DFT results

(Be, Si)-codoped w-GaN with Be on 16.7% and Si on 16.7% of cation sites, fully relaxed, single Ga32Be8Si8N48 SQS by r²SCAN+rVV10 (remark: this method missed its lab check) -> high-frequency relative permittivity ε∞ perpendicular to c 5.05, ε∞,∥ 5.22
elementary step SiCl2F2* + * → SiClF2* + Cl* on CoSi2(111) with Si termination by harmonic transition-state theory on rev-vdW-DF2 (remark: this method missed its lab check on barriers) -> log10 of the rate constant of the forward reaction in s⁻¹ at 200 °C 1.2, log10 of the rate constant of the forward reaction in s⁻¹ at 300 °C 3.1, log10 of the rate constant of the forward reaction in s⁻¹ at 400 °C 4.5, log₁₀(k_−1/s⁻¹), reverse step, per site with θ = 1 for each reacting adsorbate, T = 300 °C -3.2, log10 of the reactive sticking coefficient at 300 °C -10.5
YPtAs (space group P6_3/mmc), geometry optimized at the r²SCAN level by DFT-r2SCAN -> vF (Fermi-surface average) 5.81 ×10⁵ m/s
isolated system of one neutral cobalt atom and one neutral tin atom, lowest-energy electronic solution found, classical scattering integral over the repulsive part of the pair potential, Sn impact on Co at rest, energy as E_lab by scalar-relativistic r²SCAN (remark: not checked against measurements) -> nuclear stopping cross section per target atom at a projectile energy of 301 eV 582 eV Å², nuclear stopping cross section per target atom at a projectile energy of 904 eV 1100 eV Å², nuclear stopping cross section per target atom at a projectile energy of 3014 eV 1970 eV Å², nuclear stopping cross section per target atom at a projectile energy of 9043 eV 3160 eV Å²
NbSi2 (space group P6_222), Al substituting for Si by RPBE (remark: not checked against measurements) -> relative formation energy of Al (most stable site = 0) under extreme Nb-rich conditions, at which a native defect forms at no energy cost 0.00 eV, relative formation energy of Al (most stable site = 0) under extreme Si-rich conditions, at which a native defect forms at no energy cost 1.51 eV, defect formation energy relative to the lowest-energy Al site, with chemical potentials halfway between their extremes 0.00 eV
amorphous In-Ga-Zn oxide (In:Ga:Zn = 5:1:3), O atom (neighbours Ga at 1.95 Å (which has 4 O), In at 2.10 Å (6 O), In at 2.12 Å (6 O); 3.27 Å from the defect) at an O vacancy (charge 0; the missing O was bonded to 1 Ga and 2 Zn; nearest metals Ga at 1.6 Å, Zn at 1.7 Å, Zn at 1.7 Å, Zn at 3.0 Å and Zn at 3.2 Å), 1 eV broadening, energy scale calibrated to ZnO's measured peak by LAK with a full core hole on r²SCAN geometries (remark: not checked against measurements; a learned potential made the glass) -> O K-edge XANES peak height (absolute cross section, peak 1 of 3) 0.94 Mb, X-ray absorption cross-section σ at the 2nd of 3 O K-edge peaks 0.87 Mb, O K-edge absorption cross section at the 3rd of 3 peaks 0.47 Mb
NH3-assisted hydrolysis of the Si–C bond in SiF3-CH3 (a low-k organosilicate cluster model) in aqueous solution, 3 added explicit waters, c(etchant) = 1 mol/L, along the associative path by ωB97M-V/SMD//B3LYP-D4 (remark: this method missed its lab check) -> Gibbs free energy of the reactant complex relative to the separated reactants at 25 °C 30.0 kJ/mol, ΔG‡(TS1) vs. separated reactants (Si–O formation + H transfer, 25 °C) 35.8 kJ/mol, free energy ΔG of the reaction intermediate referenced to infinitely separated reactants (adduct, 25 °C) -12.7 kJ/mol, Gibbs energy of the second transition state relative to the separated reactants (Si-O forms, Si-C breaks and H transfer, 25 °C) 131.3 kJ/mol, relative Gibbs energy of the post-reaction complex (25 °C, separated reactants as zero) -114.2 kJ/mol
GaN, Sb substituting for N, total spin moment of 2 μB in the +2 charge state and 1 μB in the +1 charge state by DD-r²SCAN (remark: the spin is unsure; such values missed their lab check) -> ΔE_rel at q = +2, initial geometry q = +1 0.47 eV, Huang–Rhys factor S for relaxation in charge state +2 from the geometry of charge state +1 13, effective phonon energy ħΩ in charge state +2, along the +2/+1 configuration coordinate 29 meV, ΔE_rel at q = +1, initial geometry q = +2 0.53 eV, Huang–Rhys factor S for relaxation in charge state +1 from the geometry of charge state +2 14, effective phonon energy ħΩ in charge state +1, along the +2/+1 configuration coordinate 32 meV